{"compound": "AsCl6Li2Tl", "space_group": "R-3", "method": "DFT (PBEsol)", "Debye characteristic temperature from elastic data [K]": 192.9}